cubic InZr$_{3}$B (Pm-3m)
functional: HSE06
atomic volume: 20.0 Å³/atom